{"formula": "cubic perovskite lanthanum orthochromite (110) surface", "case": "terminated by a half-occupied layer of O, with LaCrO beneath", "xc": "r2SCAN+U", "μ_loc (topmost Cr atoms) [Bohr magnetons]": 2.25}
{"formula": "WCo3", "sg": "Pmmn", "case": "(010) surface, ending in half a plane of Co over WCo", "xc": "r2SCAN meta-GGA", "μ_loc (topmost Co atoms) [Bohr magnetons]": 1.96}
{"formula": "CaNiP2O7", "sg": "P-1", "case": "(101) surface, ending in 2 O over Ni", "xc": "r2SCAN+U", "μ_loc (topmost Ni atoms) [Bohr magnetons]": 1.68}
{"formula": "tetragonal Rh₂MnSb (101) surface", "sg": "I4/mmm, tetragonal", "case": "terminated by a half-occupied layer of Sb, with Rh beneath", "xc": "r2SCAN meta-GGA", "μ_loc (topmost Mn atoms) [Bohr magnetons]": 4.05}